At the r²SCAN level, the a fault with a vector of about [0.67 -0.33 0.16], which began as the Al-rich antiphase boundary on (1 1 1) with displacement vector 1/2[1 -1 1] in CsCl-type IrAl (remark: it slid to another displacement vector as it relaxed) shows an excess volume per area (against the perfect crystal with as many atoms) of 0.38 Å, a nearest-neighbor Al-Al distance (shortest) of 2.58 Å, a minimum Al–Ir separation of 2.51 Å and a nearest-neighbor Ir-Ir distance (shortest) of 2.97 Å. According to r2SCAN+rVV10, In 3-atom cluster on dimerized Si(100)-(2×1) carrying a single H on every dimer atom (most favorable lying-down configuration) (remark: the flat form isn't level) has a d_min(In-In) in the cluster of 3.10 Å, a d_min to surface H of 2.10 Å, a Bader net charge on the supported cluster (positive = electron-deficient) of 0.89 e, a Σm_Hirshfeld over the cluster atoms (spin only) of 0.7 Bohr magnetons and a cluster adhesion energy referenced to the unrelaxed gas-phase cluster in its supported shape (positive means bound) of 1.48 eV. According to PBE0-D3(BJ), the gas-phase reaction CuCl(CO) → CuCl + CO has a r(Cu-C), leaving ligand, reactant geometry of 1.782 Å, a total Wiberg-Mayer bond order to the dissociating ligand of 0.65, a relaxed bond stiffness (inverse compliance) of the bond being cleaved of 256 N/m, an atoms-in-molecules (AIM) charge on the leaving ligand in the reactant of -0.02 e and a bond snapping energy (electronic, unrelaxed fragments) of 182 kJ mol⁻¹. According to r²SCAN, the bcc Nb(110) / hcp Ru(0001) junction (listed from the bottom up, matched at 9:11 surface cells, strained by up to 0.1%, each crystal's close-packed rows turned from the last one's by 5°) (remark: an idealized interface) has a lower niobium net Bader charge per unit area of 4.8 e/nm² and a net Bader charge per unit area of the upper Ru of -4.8 e/nm². According to r2SCAN+rVV10, Pca21-phase HfO₂ in which Zr fills adjacent cation planes normal to b in turn, on 75% of the cation sites (stress-free conditions, Zr₂₄Hf₈O₆₄ computational cell, concerted polarization reversal of the whole cell via the tetragonal state) has an average anion displacement relative to the cations of 0.575 Å and a Z* of an anion averaged over its travel of -1.96 e. At the RPBE//rev-vdW-DF2 level, CHCHCC* dissociation into C₂H₂* and C2* on Mo(111) (remark: not checked against measurements) shows a reaction energy for separately adsorbed reactants and products of -0.45 eV. At the transition-state theory on rev-vdW-DF2//r2SCAN+rVV10 level, the reaction N-H* + Si(nPr)Cl3 → N-Si(nPr)Cl2* + HCl (first ligand exchange) on NH₂/NH-terminated β-Si₃N₄(0001) (6.0 NH₂ nm⁻², 6.0 NH nm⁻²) (slab model with a 1.50 nm² lateral cell) (remark: r2SCAN+rVV10 missed its lab check on barriers) shows a log₁₀ of the rate of crossing the barrier from the gas, per free site, in s⁻¹, at p = 1 Torr and T = 100 °C of -2.8, a log₁₀ of the rate of crossing the barrier from the gas, per free site, in s⁻¹, at p = 1 Torr and T = 200 °C of -2.4, a log₁₀ of the rate of crossing the barrier from the gas, per free site, in s⁻¹, at p = 1 Torr and T = 300 °C of -2.1, a log₁₀ of the rate of crossing the barrier from the gas, per free site, in s⁻¹, at p = 1 Torr and T = 400 °C of -1.9, a log10(k/s⁻¹) from the adsorbed state at 100 °C of 4.7 and a log10(k/s⁻¹) from the adsorbed state at 200 °C of 6.2. According to HSE06 on r2SCAN geometries, an O atom (bonded to 2 In and 2 Zn; 3.76 Å from the defect) at interstitial H (charge +1; as a hydroxyl; nearest metals Ga at 2.4 Å, Zn at 2.5 Å, Zn at 2.6 Å, Zn at 2.8 Å and Ga at 2.9 Å) in amorphous multicomponent oxide with In, Ga and Zn cations in a mole ratio of 1:1:2 (remark: such values missed their lab check; a learned potential made the glass) has a C_Q(¹⁷O) of -1.96 MHz. According to ωB97M-V//ωB97X-D3(BJ), gaseous GeF4 (name: germanium tetrafluoride) (remark: not checked against measurements; unsure, as CCSD(T) disagrees) has an adiabatic IE of 14.69 eV. According to r2SCAN+rVV10, a vacuum-separated Hf₀.₅Zr₀.₅O₂ (001) slab containing 6 cation planes and constructed from the non-centrosymmetric orthorhombic structure (space group Pca2_1) (polar axis c, Hf and Zr in alternate planes, at -1.5% biaxial strain, bare, faces named by its polarization as cut) (remark: not checked against measurements; the film left that phase as it relaxed, and what it became depends on the search; the k-mesh can miss a band edge) has an IE (positive polar face) of 7.47 eV, an ionization energy (IE) at the face with negative polarization charge of 7.48 eV, an electron affinity E_vac − EC on the side with positive bound polarization charge of 3.26 eV, an electron affinity of the negative polar surface of 3.26 eV and a theoretical electronic band gap (counting any surface states) of 4.22 eV. At the RPBE level, a Si dangling bond bonded to two C atoms and one N atom near the interface between nitrided SiO₂ and 4H-SiC(11-20) (0.6 Å into the 4H-SiC from interface 1, total charge 0, reaction: Si-H + HCl → Si-Cl + H2) (remark: one path at one site in one model; not checked against measurements) shows a ΔE‡ (forward) of 0.54 eV, a reverse activation energy of 1.60 eV and an EFS − EIS of -1.06 eV. According to r2SCAN+rVV10, wurtzite-structure AlN containing 16.7 at.% magnesium and 16.7 at.% silicon relative to total cations ((0001) growth plane, 0% biaxial strain, disorder represented by a single quasi-random Al₃₂Mg₈Si₈N₄₈ supercell) has an ECN(N) of 3.7 and a mean bond distance of N to its bonded neighbours of 1.870 Å. According to transition-state theory on r2SCAN+rVV10, the reaction [C2H3O2]* + MoO2Cl2 → Cl* + [C2H3O2]MoO2Cl* at a full inhibitor layer of acetic acid (bound by AcOH + OH* → C2H3O2* + H2O; 3.9 per nm²) on amorphous Ta2O5 with 4.7 OH per nm² (1.27 nm² cell, gas at 10 Pa) (remark: not checked against measurements; a lower path may exist; from a constrained structure, not a true saddle; one patch of a glass that a learned potential made; the reference layer relaxed to a lower form; the slab has a lower form; the top may be a constrained point on the way into the layer; with estimated vibrations) has an Ea(from adsorbed state, 400 °C) in the Arrhenius rate law of 0.75 eV, a log10 of the frequency factor for reaction of the adsorbed molecule in s⁻¹ at 400 °C of 13.6, a log10 of the first-order rate constant for reaction of the adsorbed species, in s⁻¹, at 400 °C of 8.0 and a log10 of the one-way (forward) rate per site in s⁻¹ at 400 °C, with no reverse reaction of 3.3. According to HSE06 on r2SCAN geometries, a Ga atom (bonded to 4 O; 3.53 Å from the defect) at an O vacancy holding one H (charge +1; as H on metal; the missing O was bonded to 2 In and 1 Ga; nearest metals Ga at 1.8 Å, In at 2.0 Å, In at 2.4 Å, Zn at 3.2 Å and Zn at 3.3 Å) in a-InGaZnO₄ cooled at a rate of 3 × 10¹² K/s (remark: such values missed their lab check; a learned potential made the glass) has a ⁷¹Ga quadrupole coupling constant (C_Q) of 23.3 MHz. According to PBEsol, a boron interstitial (Bᵢ) in hcp cobalt metal (ground-state configuration along the migration path) has a solute local moment of 0.0 Bohr magnetons and a defect-induced magnetic moment change ΔM of -2.3 Bohr magnetons. According to ωB97M-V//r2SCAN+rVV10, the reaction SiH2Cl2(g) + H* → SiH2Cl* + HCl(g) (exchange with a surface group; the two bonds swap partners) at a surface Ge atom on Ge(001)-2x1:H (slab model with a 2.56 nm² lateral cell) (remark: not checked against measurements) has an adsorption energy before reaction, E(adsorbed) − E(separated) of -0.37 eV, an energy of the separated products relative to the separated reactants of 0.51 eV, a reaction energy excluding product desorption (separated reactants to adsorbed products) of 0.24 eV and a desorption energy of the gas-phase product of 0.27 eV. According to r2SCAN-D4//ωB97X-D3(BJ), the gas-phase ion-pair formation e⁻ + Ti(OtBu)2 → Ti(OtBu)⁺ (rearranged) + OtBu⁻ + e⁻ (remark: not checked against measurements) has a 0 K thermochemical threshold energy of 9.31 eV. At the HSE06 ΔSCF level, the mean line of the regular Zr atoms inside the amorphous ZrO2 in a stack of ZrO₂ on Si(001) with an interfacial SiO₂ layer (remark: one small model of the interface) shows a difference of the Zr 3d binding energy from that of gaseous ZrF4 (the solid's counted from the valence band maximum of Si, and the gas's from the vacuum level) of -8.75 eV. At the RPBE//rev-vdW-DF2 level, the reaction AlCl4* → AlCl3* + Cl* on Al/Rh-terminated RhAl(110) shows an intrinsic activation energy of the surface step, from the adsorbed reactant of 0.60 eV. According to r2SCAN+rVV10//PBE0-D3(BJ), the gas-phase reaction Cu(acac)2 → Cu(CH3C(O)CHCO)(acac) + CH3 (acac: acetylacetonate) (remark: not checked against measurements) has a reaction enthalpy at 298 K of 294.2 kJ mol⁻¹. According to transition-state theory on r2SCAN+rVV10, the reaction P=O + NH3 → P(NH2)-OH of one molecule with one P=O bond in borophosphosilicate glass with three B and two P to 14 Si (modelled as Si28B6P4O75) (at one 1.45 Å bond picked for a low transition state, with the attacked P bonded to O at 1.45, O at 1.56, O at 1.57 and O at 1.58 Å, and the double bond's O to P at 1.45 Å, the 2nd of 2 such) (remark: not checked against measurements; the glass is a bond-switching model; may be several orders of magnitude too high; no tunnelling or back reaction) has a log₁₀ k (k in s⁻¹, from the reactant complex, 25 °C) of -11.2 and a common logarithm of the rate per bond in s⁻¹ at sorption equilibrium with 1 bar of gas at 25 °C of -11.4. According to B3LYP-D4/C-PCM, the transition state in the aqueous cleavage of the Si-Si bond of SiH(GeH3)(SiH3)-SiH3 (a cluster model of SiGe) by water (3 further explicit waters, in pure water, direct path with no adduct; at this point: Si-O forms, Si-Si breaks and 4 H transfers) has a Si-Si bond distance (bond to the leaving group) of 3.596 Å, an absolute value of the imaginary frequency of 589 1/cm, a d(Si–O) of the forming bond of 1.702 Å and a bond angle between the attacking and departing groups of 170 °. According to RPBE on rescaled rev-vdW-DF2 geometries, As in place of one Ir atom 2.2 Å below the Ir(111) surface (remark: the same calculation in rev-vdW-DF2 missed its lab check on pure metals) has a reaction energy of As-for-Ir substitution by AsH₃ gas, with 3/2 H₂(g) and solid Ir as by-products of 0.85 eV and a segregation energy relative to the equivalent site 4.4 Å below the surface (negative if this site is favored) of -0.34 eV. At the HSE06 on r2SCAN geometries level, a Ga atom (neighbours O at 1.82, 1.85, 1.92, 1.98 and 2.20 Å; nearest metal Ga at 2.73 Å; 3.27 Å from the defect) at an O vacancy holding one H (charge 0; as H on metal; the missing O was bonded to 2 Ga and 2 Zn; nearest metals Zn at 1.8 Å, Ga at 1.9 Å, Zn at 2.2 Å, Ga at 2.3 Å and Ga at 3.2 Å) in amorphous Ga-Zn oxide (Ga:Zn = 5:1) (remark: a learned potential made the glass; this form is never the stable one in HSE06) shows a Ns↑ − Ns↓ in the atom's PAW sphere of -0.002 electrons, an α minus β p-electron population in the atom's PAW sphere of -0.003 electrons and a local d spin magnetization in the PAW sphere of 0.000 electrons. At the PBEsol on HSE06 geometries level, F on C's site next to a vacancy of C in 4H-SiC in P63mc (4H polytype, charge 0, spin 1/2, on the quasi-cubic site of C and the quasi-cubic site of C, about C1 symmetry, nucleus: Si with 3 C at 1.88 to 1.96 Å and 1 Si at 2.43 Å, 2.96 Å from the atom with the most spin) (remark: the isotropic part lacks core polarization) shows a ²⁹Si isotropic hyperfine coupling constant of -55.1 MHz and an axial component b of the ²⁹Si hyperfine tensor (A∥ = a + 2b) of -3.31 MHz. At the r²SCAN level, an O atom (bonded to 3 Ga; 3.93 Å from the defect) at an O vacancy holding two H (charge +2; as one H on metal and a hydroxyl; the missing O was bonded to 4 Ga; nearest metals Ga at 1.8 Å, Ga at 2.0 Å, Ga at 2.2 Å, Ga at 2.2 Å and Ga at 3.3 Å) in amorphous indium gallium oxide with an atomic In:Ga ratio of 1:2 (remark: such values missed their lab check; a learned potential made the glass) shows a C_Q(¹⁷O) of 5.17 MHz and a η (EFG) of 0.32. According to HSE06 on r2SCAN geometries, an O atom (bonded to 2 In and 1 Ga; 2.48 Å from the defect) at interstitial H (charge -1; as H on metal; nearest metals In at 2.0 Å, In at 2.0 Å, Zn at 2.4 Å, Zn at 2.8 Å and In at 3.6 Å) in amorphous In-Ga-Zn oxide (In:Ga:Zn = 5:1:3) (remark: such values missed their lab check; a learned potential made the glass; usually not the lowest form at this charge) has a C_Q(¹⁷O) of 3.97 MHz. At the ωB97X-D3(BJ) level, gaseous Ge2H6⁺ (doublet, cation of: digermane) shows a Ge–H interatomic distance (central atom to ligand) of 1.520 Å, a r(Ge-Ge) of 2.741 Å, a Ge-Ge-H angle (at the central atom) of 98 degrees and a H-Ge-H angle (at the central atom) of 118 degrees. At the transition-state theory on r2SCAN+rVV10 level, one H2 molecule in organosilicate glass (SiCOH) with one methyl group to three Si (modelled as Si30C10O55H30) (at one cell's bottleneck, centred 2.01 Å from the nearest atom of the undisturbed glass, closest contact H to H 2.19 Å) (remark: not checked against measurements; the glass is a bond-switching model; uncertain by an order of magnitude or more; a real film may be far more permeable) shows a log10(P in mol/m/s/Pa) for the given cell, dilute-gas regime, 25 °C of -13.5, a log10(P in mol/m/s/Pa) for the given cell, dilute-gas regime, 200 °C of -12.9 and a log10(P in mol/m/s/Pa) for the given cell, dilute-gas regime, 400 °C of -12.6. According to PBE0-D3(BJ)//ωB97X-D3(BJ), gaseous ZnMe(Me-amd) (name: (N,N'-dimethylacetamidinato)(methyl)zinc) (remark: not checked against measurements) has a vertical IP of 7.39 eV and an adiabatic IE of 7.19 eV. According to RPBE//r2SCAN+rVV10, the reaction O-H* + Hf(MeCp)2Me(OMe) → O-Hf(MeCp)2(OMe)* + CH4 (first ligand exchange) on hydroxylated monoclinic HfO2(-111), with 2.3 terminal OH and 2.3 bridging OH per nm² (1.31 nm² cell) (remark: r2SCAN+rVV10 missed its lab check on barriers; a higher saddle may lie on the way; other bonds change too) has an activation energy from the adsorbed state of 0.50 eV, a TS energy vs. separated reactants of 1.95 eV, a barrier for the back reaction of the adsorbed products of 2.21 eV and an overall energy barrier including desorption (largest rise from any state to a later one) of 1.95 eV. At the TASK on r2SCAN geometries level, GaAs (space group F-43m) doped with Be to 1.4×10²¹ cm⁻³ (6.25% substitution of Ga) (neutral dopants in a periodic supercell, undoped r2SCAN lattice parameters, without SOC) (remark: the same calculation in HSE06 missed its lab check) shows a theoretical bandgap shift upon doping, measured between the host-like band edges of 0.079 eV.